When BiSbIn2O6 [Pmn21] is calculated with PBEsol, the transverse elastic wave velocity in the polycrystal is 2.594 km/s and the Debye temperature derived from elastic moduli is 363.3 K.
We ran PBEsol on Zr2CTe [P63/mmc] and found that its DOS within ~0.2 eV of E$_F$ is 0.249 states/eV per atom, its arithmetic mean of the Voigt and Reuss shear moduli is 101.1 GPa, its E$_{VRH}$ is 247.3 GPa, its c$_{11}$ is 260.5 GPa, its c$_{12}$ is 78.36 GPa and its c$_{13}$ is 96.02 GPa.
When ZrS (zirconium monosulfide) [P4/nmm] is calculated with PBEsol (remark: doubtful), the average Fermi velocity is 5.063 10⁵ m/s.
When platinum nickel silicide (PtNiSi) [P4/nmm] is calculated with MACE-MPA-0 (machine-learned potential) (remark: without LO-TO splitting), the highest optical phonon frequency at Γ is 414 cm^-1.
When In$_3$AlAs$_2$Sb$_2$ [P3m1] (-1% [0001] uniaxial strain) is calculated with HSEsol, the calculated lowest direct bandgap is 0.176 eV and the stress along the uniaxial loading direction (positive for tension) is -1.152 GPa.
We ran r2SCAN on intermetallic ZrNb [Fd$\bar{3}$m] and found that its calculated bandgap is 0.00 eV.
We ran PBEsol on intermetallic InAuNiSn [P3m1] and found that its cell volume per atom is 19.2 Å³ per atom.
When AlB4N5 [I-4] is calculated with vdW-DF2, the hole effective mass m$_h$* harmonically averaged over directions is 0.626 m_e.
We ran HSE06 on Cs$_2$Cd$_2$SPo$_2$ [C2/m] (uniaxial strain ∥ [001]: +3%, transverse dimensions constant) and found that its lowest ω$_{opt}$(Γ) (< 0 if imaginary) is 30.14 cm^-1.
When intermetallic CaRh$_2$TlSn [I4mm] (P = 5 GPa) is calculated with SevenNet-0 (machine-learned potential) (remark: doubtful: it relaxed to a cell whose proportions differ from the given one's by over 8%), the lowest ω$_{opt}$(Γ) (< 0 if imaginary) is 63.89 cm^-1.
We ran HSE03 on intermetallic Ti$_4$Cr [I4/m] and found that its DOS within ~0.2 eV of E$_F$ is 0.894 states/eV per atom.
When Sr$_2$Y$_2$NaAgSe$_6$ [Amm2] is calculated with PBEsol, the average electron effective mass is 0.61 m_e.
We ran DD-RSH-CAM+SOC on zinc-blende CdTe [F-43m] (+0.8% uniaxial strain along [110]) and found that its calculated bandgap is 1.48 eV. When unstrained CdTe (F-43m) is measured, the band gap is 1.45 eV (bulk).
We ran PBEsol on Mg2ScPd3 [P4/mmm] (-1.5% uniaxial strain along [110]) and found that its lowest ω$_{opt}$(Γ) (< 0 if imaginary) is 87.36 cm^-1.
We ran HSE06 on Cd3ZnSe3Te [Pm] (remark: without LO-TO splitting) and found that its highest optical phonon frequency at Γ is 204 cm^-1.
When intermetallic Hf$_2$ZrPd$_3$Zn$_6$ [Imm2] is calculated with PBEsol, the DOS within ~0.4 eV of E$_F$ is 0.418 states/eV per atom, the arithmetic mean of the Voigt and Reuss shear moduli is 28.45 GPa, the E$_{VRH}$ is 80.00 GPa, the isotropic Poisson ratio (VRH) is 0.406, the polycrystalline P-wave velocity is 4.177 km/s and the transverse elastic wave velocity in the polycrystal is 1.663 km/s.
When alpha-strontium metasilicate [C2/c] ((100) biaxial strain, ε = +1.6%) is calculated with r2SCAN (remark: without LO-TO splitting), the highest optical phonon frequency at Γ is 1135 cm^-1.
We ran v2-sregTM on intermetallic Ti$_2$MoZn$_3$ [P4/mmm] and found that its DOS within ~0.2 eV of E$_F$ is 0.824 states/eV per atom.
We ran PBE0 on KRbH$_2$F$_4$ [I422] (P = 8 GPa) and found that its calculated lowest direct bandgap is 10.60 eV.
When cadmium mercury zinc selenide (CdHgZn$_6$Se$_8$) [P3m1] is calculated with DD-r2SCANH, the calculated lowest direct bandgap is 1.526 eV.
When Ca$_3$SiO$_5$ (tricalcium silicate) [P$\bar{4}$3m] is calculated with DD-RSH-CAM, the calculated lowest direct bandgap is 6.730 eV.
We ran r2SCAN on intermetallic SrCaHg$_4$ [Cm] and found that its cell volume per atom is 26.9 Å³ per atom.
We ran r2SCAN on MoVS$_2$Se$_2$ [P3m1] (P = 2 GPa) and found that its magnetization M is 0.16 μ_B/atom.
We ran PBEsol on barium calcium beryllium antimonide (BaCaBeSb$_2$) [Cmc2$_1$] ((100) biaxial strain, ε = +1.6%) and found that its cell volume per atom is 29.5 Å³ per atom.